We ran DFT (PBEsol) on Mg5Cu2O7 [#12] and found that its mean bond length between the Cu site and its 6 nearest neighbours is 2.116 Å. We ran PBE+D3(BJ) on CuInCl4 [#12] and found that its mean bond length between the Cu site and its 6 nearest neighbours is 2.549 Å.